With r2SCAN + transition-state theory with a kT/h prefactor, we obtain for an O vacancy in the interfacial region of orthorhombic HfO2(100) on amorphous SiO2 (1.9 Å into the amorphous SiO2 from interface 1, total charge +1, reaction: Si-H-Si → Si-Si + H on a nearby anion) (remark: one path at one site in one model; not checked against measurements) an order of magnitude, log10(k/s⁻¹), of the forward rate with zero-point vibrational energy correction at 125 °C of -5.1, an order of magnitude, log10(k/s⁻¹), of the forward rate with zero-point vibrational energy correction at 400 °C of 2.5, a log10 of the reverse-reaction rate per second with zero-point vibrational energy correction, 125 °C of -27.2 and a log10 of the reverse-reaction rate per second with zero-point vibrational energy correction, 400 °C of -10.6.
With HSE06 on r2SCAN+rVV10 geometries, we obtain for Al-doped polar orthorhombic ZrO2 (Pca2₁) with Al on 12.5% of cation sites and charge-compensating vacancies on 3.12% of O sites (coherent with the (111) plane of the polar phase at 0% biaxial strain, in its own most stable orientation, one SQS supercell (Zr28Al4O62)) (remark: not checked against measurements; the polar phase is strongly distorted; the best-oriented polar phase is strongly distorted) a HOMO offset relative to the polar Pca2_1 film, with levels aligned at the anions of 0.00 eV and a conduction band edge relative to that of the polar Pca21 film, with levels aligned at the anions of 0.00 eV.
Calculations on Mo-doped Σ27 (115)[1-10] symmetric tilt grain boundary in fcc Cu (occupying Cu lattice sites, 1.0 solutes per nm²) with LDA (remark: may depend on the cell's size; the functionals differ on the solute's moment) yield a magnetic moment of the Mo impurity of 0.00 μ_B.
With a mean-field microkinetic model on r2SCAN+rVV10//rev-vdW-DF2 (worse than guessing on published processes), we obtain for thermal ALD of ZrAl3 on Al-terminated D023-ZrAl3(110) from Zr(N(CH3)2)3Cp, then Al(C2H5)3 (doses: 10 Pa for 2 s then 100 Pa for 10 s, with 5 s purges) (remark: this model missed its lab check; the model has no sink for the precursor's carbon, so any that stays limits growth; no growth of ZrAl3, with solid ZrC favoured; that may be false, as this functional puts deposition too far uphill) a net GPC (Al, 100 °C) of 0.00 atoms/nm² and a net GPC (Zr, 100 °C) of 0.00 atoms/nm².
Calculations on a lone Au adatom at a step of Nb(110) whose edge runs along a close-packed row with transition-state theory on PBEsol (remark: the same calculation in r2SCAN+rVV10 missed its lab check on barriers; the prefactor is assumed, and may be tenfold off) yield a step-edge exchange rate per path for adatom descent at 25 °C of 0.015 s⁻¹, a step-edge exchange rate per path for adatom descent at 100 °C of 8.8 s⁻¹, a step-edge exchange rate per path for adatom descent at 250 °C of 12000 s⁻¹ and a step-edge exchange rate per path for adatom descent at 400 °C of 690000 s⁻¹.
With ωB97M-V/C-PCM//B3LYP-D4, we obtain for the aqueous cleavage of the Hf-N bond of Hf(NH2)3-NHHf(NH2)3 (a cluster model of a nitrogen-rich nitride of Hf) by F⁻ (3 further explicit waters, etchant at 1 mol/L, an alternative to the lowest path found, a path on which the metal first binds the new group) (remark: this method missed its lab check; rough, as a constrained structure stands in for a saddle; the metal has fewer neighbors than in many solids, so may react far more easily than its film; the metal may hold too few waters; ωB97M-V's barriers on metals are below measured ones; forms with a further bridge, which can be much lower, were left out) a maximum Gibbs energy rise from the reactants or any minimum to a later transition state at 25 °C of 91.9 kJ mol⁻¹.
With r2SCAN, we obtain for a pair made of a substitutional Si dopant and a substitutional Si dopant in Ge (at the measured lattice, charge 0, D3d symmetry, atom: the other of the defect's two Si, with 1 Si and 3 Ge as neighbours) an Einstein wavenumber ν̃_E in the stiffest direction with the remaining atoms held fixed of 353 cm-1, an Einstein wavenumber along the intermediate principal axis (all other atoms fixed) of 345 cm-1 and a lowest principal Einstein frequency of the atom with the rest of the lattice held fixed of 344 cm-1.
With PBEsol, we obtain for perovskite-phase SrTiO3 with 2 erbium substituted for titanium and 1 oxygen vacancy for every 8 formula units (lowest-energy config. found, stress = 0, SG P1, pseudocubic a ≤ b ≤ c) (remark: not checked against measurements; omits the quantum motion that keeps real SrTiO3 non-polar; includes local shifts around the defects) an average Ti polar off-centering along a of 0.075 Å, a mean Ti polar displacement along the b axis of 0.017 Å and a site-averaged Ti polar displacement δc of 0.077 Å.
Calculations on a Hf atom (bonded to 6 O at 2.08 to 2.34 Å; 2.1 Å from the defect's centre; 1.1 Å into the orthorhombic Hf0.5Zr0.5O2 from the interface) at an O vacancy (charge -1; spin moment 1 μB; at the interface) in a stack of o-Hf0.5Zr0.5O2(100)/a-Al2O3 heterostructure with PBEsol ΔSCF on HSE06 geometries (remark: atoms' shifts narrowly missed their lab check; one small model of the interface; the alloy is an ordered stand-in; the mean of any spin-split line; includes a move of the unpaired electrons, which photoemission may not show; the frozen core made Hf's shifts 21% too large in test molecules) yield a chemical shift of the Hf 4f line relative to its mean in defect-free orthorhombic Hf0.5Zr0.5O2 of -0.99 eV.
With a mean-field microkinetic model on RPBE//rev-vdW-DF2 (worse than guessing on published processes), we obtain for Mo thermal ALD on Mo(111) (precursor: Mo(C5H5)(CO)2(NO), reactant: CH3OH) (doses: 10 Pa for 2 s then 100 Pa for 10 s, with 5 s purges) (remark: this model missed its lab check; the precursor already loosens a ligand as it lands; the model has no sink for the precursor's carbon, so any that stays limits growth; no growth of Mo, with solid C favoured; that may be false, as this functional puts deposition too far uphill) a net GPC (Mo, 100 °C) of 0.0093 atoms/nm², a net GPC (Mo, 200 °C) of 0.00 atoms/nm² and a net GPC (Mo, 300 °C) of 0.00 atoms/nm².
Calculations on an α-In2Se3-type In2S2Se monolayer ordered S-In-S-In-Se upward (initialized polar with the tetrahedrally coordinated metal underneath the octahedrally coordinated one, then relaxed) with r2SCAN+rVV10 (remark: not checked against measurements; another form is lower than the polar one) yield a geometric thickness (between the outermost planes of atomic centers) of 6.46 Å, a height of the central anion layer above the metals' mean position of 0.391 Å, a P_2D (out of plane, positive upward) of -12.64 pC/m and a voltage of the top-side vacuum with respect to the bottom-side vacuum of -1.427 V.
With PBEsol on HSE06 geometries, we obtain for a pair made of a Sc dopant on a Zr site and a Sc dopant on a Zr site in monoclinic ZrO2 (charge -1, spin 1/2, about C1 symmetry, nucleus: Sc with 7 O at 2.06 to 2.35 Å, part of the defect, 2.19 Å from the atom with the most spin) (remark: transition-metal guests' couplings missed their lab check; this charge is never the stable one) an a_iso(⁴⁵Sc) of -10.0 MHz and an axial ⁴⁵Sc HFC parameter b (A∥ = A_iso + 2b) of -0.25 MHz.